Simulation summary

Q: What does PBE0-D3(BJ) on r2SCAN+rVV10 geometries give for one NO molecule in a-SiOCN (11 at.% H, Si40O40N18C10H14 supercell) (at one cell's bottleneck, in a ring of 8 Si, 1 C, 2 N and 5 O atoms, centred 2.2 Å from the nearest atom of the undisturbed glass, closest contact O to H 2.24 Å) (remark: not checked against measurements; the glass is a bond-switching model; the search can miss sites where the gas takes an electron or reacts; the top is approximate, as no saddle converged)?
A: The activation energy for permeation, from the gas phase to the top of the easiest path through the glass is 0.13 eV and the energy barrier for diffusion along the easiest path through the glass (highest point minus lowest-energy site) is 0.42 eV.

Q: What does r2SCAN on r2SCAN+rVV10 geometries give for one CO2 molecule in densified amorphous SiO2 (at one cell's bottleneck, in a ring of 9 Si and 9 O atoms, centred 1.95 Å from the nearest atom of the undisturbed glass, closest contact C to O 2.35 Å) (remark: not checked against measurements; the glass is a bond-switching model)?
A: The activation energy for permeation, from the gas phase to the top of the easiest path through the glass is 1.67 eV and the energy barrier for diffusion along the easiest path through the glass (highest point minus lowest-energy site) is 1.60 eV.

Q: What does r2SCAN on r2SCAN+rVV10 geometries give for one NO molecule in silicon (amorphous, hydrogenated, 10 at.% H, cell formula H12Si108) (remark: not checked against measurements; a learned potential made the glass; the search can miss sites where the gas takes an electron or reacts; for the intact gas, which may also react with the glass; may be too low, as a cell with no path isn't counted; in some cells the gas reacts beyond the saddle)?
A: The barrier to permeation (highest point of the easiest path through the glass, relative to the free gas, median from one cell) is 1.45 eV and the barrier to diffusion (highest point of the easiest path through the glass, relative to the lowest site, median from one cell) is 1.34 eV.

Q: What does PBE0-D3(BJ) on r2SCAN+rVV10 geometries give for one triplet O2 molecule in hydrogenated amorphous silicon nitride (a-SiN:H, 20 at.% H, Si44N62H26 supercell) (at one cell's bottleneck, in a ring of 8 Si and 8 N atoms, centred 1.37 Å from the nearest atom of the undisturbed glass, closest contact O to H 1.90 Å) (remark: not checked against measurements; the glass is a bond-switching model; the search can miss sites where the gas takes an electron or reacts; for the intact gas, which may also react with the glass)?
A: The activation energy for permeation, from the gas phase to the top of the easiest path through the glass is 1.69 eV and the energy barrier for diffusion along the easiest path through the glass (highest point minus lowest-energy site) is 1.63 eV.

Task: estimate the PBE0-D3(BJ) on r2SCAN+rVV10 geometries result for one NH3 molecule in hydrogenated amorphous SiC with 42 atomic percent hydrogen (simulated as Si40C44H60) (at one cell's bottleneck, in a ring of 9 Si and 9 C atoms, centred 1.63 Å from the nearest atom of the undisturbed glass, closest contact H to H 1.81 Å) (remark: not checked against measurements; the glass is a bond-switching model).
Answer: activation energy for permeation, from the gas phase to the top of the easiest path through the glass 1.12 eV and energy barrier for diffusion along the easiest path through the glass (highest point minus lowest-energy site) 1.60 eV

Q: What does PBE0-D3(BJ) on r2SCAN+rVV10 geometries give for one HF molecule in organosilicate glass (SiCOH) with one methyl group to three Si (modelled as Si30C10O55H30) (at one cell's bottleneck, centred 1.54 Å from the nearest atom of the undisturbed glass, closest contact H to O 2.21 Å) (remark: not checked against measurements; the glass is a bond-switching model)?
A: The activation energy for permeation, from the gas phase to the top of the easiest path through the glass is -0.02 eV and the energy barrier for diffusion along the easiest path through the glass (highest point minus lowest-energy site) is 0.41 eV.

Q: What does r2SCAN on r2SCAN+rVV10 geometries give for one He atom in methyl-terminated OSG (SiCOH) with Me/Si = 1.0 (Si22C22O33H66 cell) (at one cell's bottleneck, centred 1.49 Å from the nearest atom of the undisturbed glass, closest contact He to H 2.26 Å) (remark: not checked against measurements; the glass is a bond-switching model)?
A: The activation energy for permeation, from the gas phase to the top of the easiest path through the glass is 0.23 eV and the energy barrier for diffusion along the easiest path through the glass (highest point minus lowest-energy site) is 0.23 eV.

Q: What does r2SCAN on r2SCAN+rVV10 geometries give for one He atom in non-crystalline ZrSiO4 (remark: the same calculation in r2SCAN+rVV10 missed its lab check on average over such films; a learned potential made the glass)?
A: The gas permeation barrier, taken as the maximum insertion energy along the easiest path through the glass with respect to the free gas (median of 5 supercells) is 0.74 eV and the median diffusion activation energy E_D (5 cells, maximum along the most favourable pathway through the glass, measured from the most stable site) is 0.70 eV.

Task: estimate the PBE0-D3(BJ) on r2SCAN+rVV10 geometries result for one Xe atom in amorphous organosilicate dielectric (SiCOH) averaging 0.67 methyl groups per silicon atom (simulated as Si27C18O45H54) (at one cell's bottleneck, centred 1.74 Å from the nearest atom of the undisturbed glass, closest contact Xe to H 2.88 Å) (remark: not checked against measurements; the glass is a bond-switching model; the top is approximate, as no saddle converged).
Answer: activation energy for permeation, from the gas phase to the top of the easiest path through the glass 0.14 eV and energy barrier for diffusion along the easiest path through the glass (highest point minus lowest-energy site) 0.47 eV

Q: What does rev-vdW-DF2 on r2SCAN+rVV10 geometries give for one He atom in hydrogenated amorphous carbon (a-C:H) with 36% H (modelled as C96H54) (at one cell's bottleneck, in a ring of 21 C atoms, centred 1.48 Å from the nearest atom of the undisturbed glass, closest contact He to H 1.77 Å) (remark: not checked against measurements; the glass is a bond-switching model)?
A: The activation energy for permeation, from the gas phase to the top of the easiest path through the glass is 0.51 eV and the energy barrier for diffusion along the easiest path through the glass (highest point minus lowest-energy site) is 0.58 eV.

Task: estimate the rev-vdW-DF2 on r2SCAN+rVV10 geometries result for one HF molecule in Si32P4O74 supercell representing PSG with Si/P = 8 (at one cell's bottleneck, in a ring of 6 Si, 2 P and 8 O atoms, centred 2.18 Å from the nearest atom of the undisturbed glass, closest contact H to O 1.66 Å) (remark: not checked against measurements; the glass is a bond-switching model).
Answer: activation energy for permeation, from the gas phase to the top of the easiest path through the glass 0.17 eV and energy barrier for diffusion along the easiest path through the glass (highest point minus lowest-energy site) 0.73 eV

Task: estimate the rev-vdW-DF2 on r2SCAN+rVV10 geometries result for one Ar atom in fluorosilicate glass (SiOF) with 7 atomic percent fluorine (model composition Si36F8O68) (at one cell's bottleneck, in a ring of 11 Si and 11 O atoms, centred 2.1 Å from the nearest atom of the undisturbed glass, closest contact Ar to O 2.78 Å) (remark: not checked against measurements; the glass is a bond-switching model).
Answer: activation energy for permeation, from the gas phase to the top of the easiest path through the glass 0.74 eV and energy barrier for diffusion along the easiest path through the glass (highest point minus lowest-energy site) 0.96 eV

Task: estimate the r2SCAN+rVV10 result for one HF molecule in hydrogenated amorphous silicon carbonitride (SiCN:H) with 21% H (modelled as Si46N32C26H28) (at one cell's bottleneck, in a ring of 9 Si, 4 C and 5 N atoms, centred 1.35 Å from the nearest atom of the undisturbed glass, closest contact H to H 1.80 Å) (remark: not checked against measurements; the glass is a bond-switching model; for the intact gas, which may also react with the glass).
Answer: activation energy for permeation, from the gas phase to the top of the easiest path through the glass 0.89 eV, energy barrier for diffusion along the easiest path through the glass (highest point minus lowest-energy site) 1.67 eV and ZPE correction to the permeation barrier 0.07 eV

Q: What does rev-vdW-DF2 on r2SCAN+rVV10 geometries give for one He atom in amorphous HfO2 (at one cell's bottleneck, in a ring of 5 Hf and 5 O atoms, centred 0.93 Å from the nearest atom of the undisturbed glass, closest contact He to Hf 1.95 Å) (remark: not checked against measurements; a learned potential made the glass; bonds of the glass change)?
A: The activation energy for permeation, from the gas phase to the top of the easiest path through the glass is 1.41 eV and the energy barrier for diffusion along the easiest path through the glass (highest point minus lowest-energy site) is 1.15 eV.

Q: What does rev-vdW-DF2 on r2SCAN+rVV10 geometries give for one NH3 molecule in amorphous sp²-bonded BN (at one cell's bottleneck, in a ring of 8 B and 8 N atoms, centred 1.71 Å from the nearest atom of the undisturbed glass, closest contact H to B 1.95 Å) (remark: not checked against measurements; the glass is a bond-switching model; for the intact gas, which may also react with the glass; a lower path may be missing)?
A: The activation energy for permeation, from the gas phase to the top of the easiest path through the glass is 2.34 eV and the energy barrier for diffusion along the easiest path through the glass (highest point minus lowest-energy site) is 5.12 eV.

Task: estimate the PBE0-D3(BJ) on r2SCAN+rVV10 geometries result for one Ar atom in non-crystalline Nb2O5 (at one cell's bottleneck, in a ring of 5 Nb and 5 O atoms, centred 1.91 Å from the nearest atom of the undisturbed glass, closest contact Ar to O 2.48 Å) (remark: not checked against measurements; a learned potential made the glass; bonds of the glass change).
Answer: activation energy for permeation, from the gas phase to the top of the easiest path through the glass 3.06 eV and energy barrier for diffusion along the easiest path through the glass (highest point minus lowest-energy site) 2.93 eV